r2SCAN meta-GGA run on Σ9(221)[1-10] STGB in CsCl-type RuAl with Cu substituted for Ru, 1.25 solute atoms/nm² finished: shortest Cu-Al distance = 2.63 Å, shortest Cu-Ru distance = 2.75 Å, Bader charge of the Cu solute = -0.48 e, expansion normal to the boundary, relative to the clean one = 0.02 Å
RPBE//r2SCAN+rVV10 run on molybdenum (110) surface, bare before adsorption, with 1.2 × 10¹⁴ F atoms/cm² adsorbed, reaction 1/2 F2(g) → F(surface), 0.84 nm² supercell (remark: r2SCAN+rVV10 missed its lab check) finished: mean reaction energy (from zero up to this coverage) = -3.63 eV
PBE0-D3(BJ)//ωB97X-D3(BJ) run on gas-phase DEA reaction CoH2F + e⁻ → CoH2 + F⁻ (remark: not checked against measurements; a ground state's spin is unsure; a species has a lower, rearranged form) finished: thermochemical threshold energy at 0 K = -0.23 eV
r2SCAN meta-GGA run on amorphous InGaZnO4, O atom (bonded to 1 Ga and 2 Zn; 3.58 Å from the defect) at interstitial H (charge -1; as a hydroxyl; nearest metals Zn at 2.4 Å, Ga at 2.5 Å, Ga at 2.7 Å, Zn at 2.9 Å and Zn at 2.9 Å) (remark: such values missed their lab check; a learned potential made the glass; it may ionize in a larger cell; metals trap two of the electrons, and in HSE06 such forms are almost never as stable as charge +1) finished: quadrupole coupling C_Q of ¹⁷O = 4.84 MHz, field-gradient asymmetry η = 0.08
r2SCAN meta-GGA run on amorphous In-Zn-O with In:Zn = 1:1, O atom (bonded to 2 In and 2 Zn; 2.92 Å from the defect) at interstitial H (charge -1; as H on metal; nearest metals Zn at 1.7 Å, In at 1.8 Å, Zn at 2.7 Å, Zn at 2.8 Å and Zn at 2.8 Å) (remark: not checked against measurements; a learned potential made the glass; usually not the lowest form at this charge; without the cell's charged background, about 0.2 eV higher per unit of positive charge; with the core hole its sign may differ) finished: initial-state O 1s binding-energy shift (relative to its element's mean in the defect-free film) = -0.05 eV, initial-state O 1s binding-energy shift (relative to the same atom without the defect) = -0.15 eV
ωB97M-V//ωB97X-D3(BJ) run on gas-phase reaction Al(CH3CH(CH3)O)(CH3)2 + SiH3OSiOSiH3 → Al(Si(CH3)(OSiH3)2)(CH3CH(CH3)O)(CH3), second reactant: a molecular model of a twofold Si, which is a silylene; surface modeled: silica (remark: not checked against measurements; the new group bends back onto the metal, which a surface may not allow) finished: reaction enthalpy at 298 K = -121.9 kJ/mol, Gibbs energy of reaction at 100 °C and 1 bar = -44.2 kJ/mol, Gibbs energy of reaction at 200 °C and 1 bar = -23.2 kJ/mol, Gibbs energy of reaction at 300 °C and 1 bar = -2.4 kJ/mol, Gibbs energy of reaction at 400 °C and 1 bar = 18.3 kJ/mol
RPBE//r2SCAN+rVV10 run on initially bare Cu(111), after adsorbing 13.7 Br per nm², 0.66 nm² cell (remark: a rebuilt layer, which a real surface needn't reach; r2SCAN+rVV10 missed its lab check on level shifts) finished: work function = 5.86 eV, change in work function from the unmodified surface = 1.20 eV
LAK on r2SCAN geometries run on amorphous In-Ga-Zn oxide (In:Ga:Zn = 4:2:3), In atom (bonded to 5 O and 1 H; to 6 O without the defect; 2.02 Å from the defect) at an O vacancy holding one H (charge -1; as H on metal; the missing O was bonded to 2 In and 2 Zn; nearest metals In at 2.1 Å, Zn at 2.2 Å, Zn at 2.3 Å, In at 2.4 Å and In at 2.8 Å) (remark: such values missed their lab check, which had only other elements; a learned potential made the glass; it may ionize in a larger cell; metals trap two of the electrons, and in HSE06 such forms are almost never as stable as charge +1) finished: quadrupole coupling C_Q of ¹¹⁵In = 170 MHz